Q: What does r2SCAN meta-GGA give for FeRh₄Pt₅ (Pmmm, No. 47)?
A: The states at Fermi level with spin-orbit coupling is 1.48 per eV per atom and the cohesive energy with spin-orbit coupling is 5.23 eV/atom.